Crystal  Symmetry  System  observed  Theory  Bulk modulus K [GPa]
Ba2SrCdTe4  P2/m  -  -  PET-OMat-S (machine-learned potential)  30
BaNiPb3  I4mm  in the unit cell of BaPdPb3  -  DFT-r2SCAN  37
Al7AsSb6  I-4m2  -  -  DFT-HSE06  58
MgCoPb  P4/nmm  -  -  PET-OMat-S (machine-learned potential)  52
Zr2GeAs3  P-4m2  -  -  DFT-PBEsol  120
HfPtS2Se2  Cm  in the unit cell of HfSnS2Se2  -  rVV10  16
K5AuBi2  R-3m  -  -  DFT-r2SCAN  16
V5Ga2C3  R-3m  -  -  PET-OMat-S (machine-learned potential)  173
SrMg5Bi4  P-3m1  -  -  SevenNet-l3i5 (machine-learned potential)  35
Ta6NiAl  Pm-3  -  -  DFT-HSE06  199
carbon dioxide  P4_2/mnm  -  CO2 (I, Pa-3): bulk modulus = 6.1 GPa  r²SCAN+D3(BJ)  9
ZrTaMo4  Cmmm  -  -  PET-OMat-S (machine-learned potential)  205
NaInGeS4  I-4  -  -  MACE-MPA-0+D3(BJ) (machine-learned potential)  24
W4C3  R-3m  in the unit cell of V4C3  -  MACE-MPA-0 (machine-learned potential)  730
Ba4Pd4Li3CdZn4  R3m  -  -  DFT-r2SCAN  39
TeAsBr  P21/m  -  -  vdW-DF-cx  30